{"compound": "Al-doped SrTiO3 perovskite with 1 Al on Ti sites and 1 interstitial hydrogen per 8 f.u.", "system": "lowest-energy config. found, stress = 0, SG P1, pseudocubic a ≤ b ≤ c", "method": "DFT-LDA", "remark": "the same calculation in r2SCAN+rVV10 missed its lab check; the cell is polar, so this may be a frozen ferroelectric's response; omits the quantum motion that keeps real SrTiO3 non-polar", "frequency of the soft mode polarized along a [cm⁻¹]": 121, "frequency of the soft mode polarized along b [cm⁻¹]": 99, "frequency of the c-polarised soft phonon [cm⁻¹]": 84, "fraction of the a-axis ionic permittivity due to the soft mode": 0.15, "relative contribution of the soft mode to the lattice dielectric constant along b": 0.23, "relative contribution of the soft mode to the lattice dielectric constant along c": 0.61}
{"compound": "anatase TiO2 with 1 Be for Ti and 1 O vacancy in 16 formula units", "system": "lowest arrangement found, stress-free, space group P1, the ideal anatase cell's axes a ≤ b", "method": "r2SCAN+rVV10", "remark": "this method missed its lab check; the cell is polar, so this may be a frozen ferroelectric's response", "frequency of the soft mode polarized along a [cm⁻¹]": 232, "frequency of the soft mode polarized along b [cm⁻¹]": 262, "frequency of the c-polarised soft phonon [cm⁻¹]": 319, "fraction of the a-axis ionic permittivity due to the soft mode": 0.21, "relative contribution of the soft mode to the lattice dielectric constant along b": 0.23, "relative contribution of the soft mode to the lattice dielectric constant along c": 0.11}
{"compound": "gadolinium-doped TiO2 anatase with interstitial hydrogen (1 Gd in place of Ti and 1 H_int in 8 formula units)", "system": "minimum-energy configuration among those examined, symmetry P1, at zero applied stress, ideal anatase axes ordered a ≤ b", "method": "DFT-LDA", "remark": "the same calculation in r2SCAN+rVV10 missed its lab check; the cell is polar, so this may be a frozen ferroelectric's response", "frequency of the soft mode polarized along a [cm⁻¹]": 268, "frequency of the soft mode polarized along b [cm⁻¹]": 129, "frequency of the c-polarised soft phonon [cm⁻¹]": 356, "fraction of the a-axis ionic permittivity due to the soft mode": 0.35, "relative contribution of the soft mode to the lattice dielectric constant along b": 0.20, "relative contribution of the soft mode to the lattice dielectric constant along c": 0.29}
{"compound": "rutile-phase TiO2 containing 1 Mg in place of Ti and 1 vacant O site per 8 formula units", "system": "most stable configuration found, (001)-oriented film, 0% in-plane biaxial strain, Cm symmetry, axes of the ideal rutile cell, a ≤ b", "method": "DFT (PBEsol)", "remark": "the same calculation in r2SCAN+rVV10 missed its lab check; the cell is polar, so this may be a frozen ferroelectric's response; r2SCAN+rVV10 missed a lab check of how strain shifts anatase's soft mode; undoped rutile TiO2 comes out much too soft", "frequency of the soft mode polarized along a [cm⁻¹]": 33, "frequency of the soft mode polarized along b [cm⁻¹]": 33, "frequency of the c-polarised soft phonon [cm⁻¹]": 88, "fraction of the a-axis ionic permittivity due to the soft mode": 0.21, "relative contribution of the soft mode to the lattice dielectric constant along b": 0.21, "relative contribution of the soft mode to the lattice dielectric constant along c": 0.30}
{"compound": "perovskite SrTiO3 with 2 Gd substituting for Sr and 1 Sr vacancy per 4 formula units", "system": "Pm-symmetry configuration, lowest in energy of those found, stress σ = 0, pseudocubic directions with c ≥ b ≥ a", "method": "r2SCAN+rVV10", "remark": "this method missed its lab check; the cell is polar, so this may be a frozen ferroelectric's response; omits the quantum motion that keeps real SrTiO3 non-polar", "frequency of the soft mode polarized along a [cm⁻¹]": 156, "frequency of the soft mode polarized along b [cm⁻¹]": 182, "frequency of the c-polarised soft phonon [cm⁻¹]": 129, "fraction of the a-axis ionic permittivity due to the soft mode": 0.15, "relative contribution of the soft mode to the lattice dielectric constant along b": 0.14, "relative contribution of the soft mode to the lattice dielectric constant along c": 0.43}
{"compound": "TiO2 in the rutile structure", "system": "(110) film clamped to the lattice of MoO2, space group Imma, the ideal rutile cell's axes a ≤ b", "method": "r2SCAN+rVV10", "remark": "this method missed its lab check; r2SCAN+rVV10 missed a lab check of how strain shifts anatase's soft mode; undoped rutile TiO2 comes out much too soft", "frequency of the soft mode polarized along a [cm⁻¹]": 188, "frequency of the soft mode polarized along b [cm⁻¹]": 188, "frequency of the c-polarised soft phonon [cm⁻¹]": 143, "fraction of the a-axis ionic permittivity due to the soft mode": 0.46, "relative contribution of the soft mode to the lattice dielectric constant along b": 0.46, "relative contribution of the soft mode to the lattice dielectric constant along c": 0.14}
{"compound": "perovskite SrTiO3 with 1 Zr for Ti in 4 formula units", "system": "stress-free, space group P1, pseudocubic axes a ≤ b ≤ c", "method": "r2SCAN+rVV10", "remark": "this method missed its lab check; the cell is polar, so this may be a frozen ferroelectric's response; its symmetry isn't settled; omits the quantum motion that keeps real SrTiO3 non-polar", "frequency of the soft mode polarized along a [cm⁻¹]": 84, "frequency of the soft mode polarized along b [cm⁻¹]": 84, "frequency of the c-polarised soft phonon [cm⁻¹]": 161, "fraction of the a-axis ionic permittivity due to the soft mode": 0.50, "relative contribution of the soft mode to the lattice dielectric constant along b": 0.41, "relative contribution of the soft mode to the lattice dielectric constant along c": 0.19}
{"compound": "rutile-type TiO2–GeO2 superlattice with (101) interfaces", "system": "fully relaxed P21/c cell, 2/1 cation-plane repeat, ideal rutile coordinate system", "method": "DFT (PBEsol)", "remark": "the same calculation in r2SCAN+rVV10 missed its lab check; undoped rutile TiO2 comes out much too soft", "frequency of the soft mode polarized along a [cm⁻¹]": 247, "frequency of the soft mode polarized along b [cm⁻¹]": 138, "frequency of the c-polarised soft phonon [cm⁻¹]": 195, "fraction of the a-axis ionic permittivity due to the soft mode": 0.66, "relative contribution of the soft mode to the lattice dielectric constant along b": 0.10, "relative contribution of the soft mode to the lattice dielectric constant along c": 0.20}
{"compound": "rutile TiO2 with 1 Ti replaced by V and 1 O by N in a supercell of 8 formula units", "system": "stress-free Cm structure, most stable atomic arrangement found, ideal rutile cell setting (a ≤ b)", "method": "DFT (PBEsol)", "remark": "the same calculation in r2SCAN+rVV10 missed its lab check; the cell is polar, so this may be a frozen ferroelectric's response; undoped rutile TiO2 comes out much too soft", "frequency of the soft mode polarized along a [cm⁻¹]": 67, "frequency of the soft mode polarized along b [cm⁻¹]": 67, "frequency of the c-polarised soft phonon [cm⁻¹]": 80, "fraction of the a-axis ionic permittivity due to the soft mode": 0.17, "relative contribution of the soft mode to the lattice dielectric constant along b": 0.17, "relative contribution of the soft mode to the lattice dielectric constant along c": 0.30}
{"compound": "rutile TiO2", "system": "(111) film strained 50% of the way to the lattice of RhO2, space group C2/m, the ideal rutile cell's axes a ≤ b", "method": "DFT-LDA", "remark": "the same calculation in r2SCAN+rVV10 missed its lab check; its symmetry isn't settled; r2SCAN+rVV10 missed a lab check of how strain shifts anatase's soft mode; undoped rutile TiO2 comes out much too soft", "frequency of the soft mode polarized along a [cm⁻¹]": 100, "frequency of the soft mode polarized along b [cm⁻¹]": 100, "frequency of the c-polarised soft phonon [cm⁻¹]": 76, "fraction of the a-axis ionic permittivity due to the soft mode": 0.69, "relative contribution of the soft mode to the lattice dielectric constant along b": 0.69, "relative contribution of the soft mode to the lattice dielectric constant along c": 0.51}
{"compound": "perovskite SrTiO3 with 1 Al for Ti and 1 F for O in 8 formula units", "system": "lowest arrangement found, stress-free, space group P1, pseudocubic axes a ≤ b ≤ c", "method": "DFT (PBEsol)", "remark": "the same calculation in r2SCAN+rVV10 missed its lab check; the cell is polar, so this may be a frozen ferroelectric's response; its symmetry isn't settled; omits the quantum motion that keeps real SrTiO3 non-polar", "frequency of the soft mode polarized along a [cm⁻¹]": 82, "frequency of the soft mode polarized along b [cm⁻¹]": 33, "frequency of the c-polarised soft phonon [cm⁻¹]": 33, "fraction of the a-axis ionic permittivity due to the soft mode": 0.28, "relative contribution of the soft mode to the lattice dielectric constant along b": 0.11, "relative contribution of the soft mode to the lattice dielectric constant along c": 0.17}
{"compound": "a (110) superlattice of rutile TiO2 and SiO2", "system": "3 and 1 cation planes in turn, stress-free, space group Pmma, the ideal rutile cell's axes a ≤ b", "method": "DFT (PBEsol)", "remark": "the same calculation in r2SCAN+rVV10 missed its lab check; functionals give different space groups; undoped rutile TiO2 comes out much too soft", "frequency of the soft mode polarized along a [cm⁻¹]": 109, "frequency of the soft mode polarized along b [cm⁻¹]": 109, "frequency of the c-polarised soft phonon [cm⁻¹]": 27, "fraction of the a-axis ionic permittivity due to the soft mode": 0.12, "relative contribution of the soft mode to the lattice dielectric constant along b": 0.12, "relative contribution of the soft mode to the lattice dielectric constant along c": 0.91}